Computed values

Calculations on F_O in SnSiO4 (I-4) (5% F-doped) with GGA-PBEsol yield a net spin moment of the cell of 1 μB.